HSE06+D3 predicts that HfGeTe4 (space group Cmc21) has a net magnetic moment μ of 0.0 μB per atom.